crystal	space group	system	theory	result
WGe2	P6222	-	SG4	atomic volume 14.9 Å³ per atom
Fe7Ga	I4/mmm	+1.5% biaxial strain in the (110) plane	MACE-MPA-0 (machine-learned potential)	strain energy 3.630 meV atom⁻¹; avg. in-plane stress (+ = tension) 3.225 GPa